Calculations on a neutral missing O atom in WNb6Ta9Cu16O48 in No. 5 with r2SCAN yield a change in total cell magnetization due to one vacancy of 0.00 μB. With r2SCAN, we obtain for a neutral missing Al atom in Al4Pd2Ni13Ta in No. 12 a change in total cell magnetization due to one vacancy of 1.96 μB. Calculations on a neutral missing Se atom in GaZnAgSe3 in No. 8 with r2SCAN+rVV10 yield a change in total cell magnetization due to one vacancy of 0.00 μB. Calculations on a neutral missing Be atom in BeCN2 in No. 62 with r2SCAN yield a change in total cell magnetization due to one vacancy of 2 μB. With r2SCAN, we obtain for a neutral Zr vacancy in Zr2RhB5 in R-3m a change in total cell magnetization due to one vacancy of 0.00 μB. Calculations on a neutral Fe vacancy in Ti2FeCo3GaGe in Cmme with r2SCAN yield a change in total cell magnetization due to one vacancy of 1.97 μB. With r2SCAN, we obtain for a neutral missing N atom in RbB4CN3 in No. 15 a change in total cell magnetization due to one vacancy of 1 μB. With r2SCAN, we obtain for a neutral missing Pt atom in AlPt8 in No. 65 a change in total cell magnetization due to one vacancy of 0.00 μB. Calculations on a neutral missing Te atom in ZnSr3Te4 in No. 114 with HSE06 yield a change in total cell magnetization due to one vacancy of 0.00 μB. With r2SCAN, we obtain for a neutral missing Be atom in Be2Li6O5 in No. 5 a change in total cell magnetization due to one vacancy of 2 μB. Calculations on a neutral missing Sr atom in Ce2SrO4 in No. 122 with r2SCAN yield a change in total cell magnetization due to one vacancy of -2 μB. With r2SCAN+rVV10, we obtain for a neutral missing S atom in YbBaS2 in No. 166 a change in total cell magnetization due to one vacancy of 1.79 μB. Calculations on a neutral missing Se atom in Sc3Rb3Po2Se4 in No. 12 with r2SCAN yield a change in total cell magnetization due to one vacancy of 1.15 μB. Calculations on a neutral missing Te atom in Ba3Ge4Te in No. 62 with r2SCAN+rVV10 yield a change in total cell magnetization due to one vacancy of 0.00 μB. With r2SCAN, we obtain for a neutral missing O atom in wollastonite (CaSiO3) in No. 2 a change in total cell magnetization due to one vacancy of 0.00 μB. Calculations on a neutral missing O atom in WBi2O6 in No. 12 with r2SCAN yield a change in total cell magnetization due to one vacancy of 0.00 μB. Calculations on a neutral missing O atom in AlLiGeO4 in No. 91 with r2SCANh yield a change in total cell magnetization due to one vacancy of 0.00 μB. Calculations on a neutral Se vacancy in Ba2TeSe in R-3m with r2SCAN+rVV10 yield a change in total cell magnetization due to one vacancy of 0.93 μB. Calculations on a neutral missing Ga atom in GaPd4Ni2Si5 in No. 26 with r2SCAN yield a change in total cell magnetization due to one vacancy of 0.00 μB. With r2SCAN+rVV10, we obtain for a neutral missing S atom in Fe3CoBa8S16 in No. 6 a change in total cell magnetization due to one vacancy of 0.20 μB. With r2SCAN, we obtain for a neutral missing Ga atom in GaRhTi6 in No. 53 a change in total cell magnetization due to one vacancy of 2.79 μB. With r2SCAN, we obtain for a neutral missing Bi atom in FeBiBr4 in No. 126 a change in total cell magnetization due to one vacancy of 0.00 μB. With r2SCAN, we obtain for a neutral missing Ti atom in Ti25Hf8Si15 in No. 97 a change in total cell magnetization due to one vacancy of 0.00 μB. With r2SCAN, we obtain for a neutral missing O atom in TaRuO5 in No. 14 a change in total cell magnetization due to one vacancy of 0.56 μB.